Computed values

With r²SCAN+rVV10, we obtain for K-site Rb in KPbF2Br (C2/c) (1 of 6 replaced) a calculated widest gap near the Fermi level of 4.605 eV and a calculated gap between filled and empty levels of 4.605 eV.